Computed values

* beta-cristobalite SiO2 in I-42d: GLLB-SC computed band gap 10.34 eV [measured: SiO2 (amorphous, fused silica): band gap = 9.0 eV (298 K)]
* B3 aluminum monophosphide, -1% uniaxial strain along [111]: B3LYP computed band gap 2.89 eV [measured: unstrained AlP (F-43m): band gap = 2.45 eV (300 K)]
* Li2ZrN2 in P-3m1, -1.6% biaxial strain in the (0001) plane: GW (G0W0 from PBEsol) computed band gap 2.55 eV
* Ca2MgC3N6 in C2/m: HSE06@PBE computed band gap 4.92 eV